{"compound": "Hf₂TaGe₄Si₂", "space_group": "C222", "method": "GGA-PBEsol", "average distance from Hf to its 10 nearest neighbors [Å]": 2.807}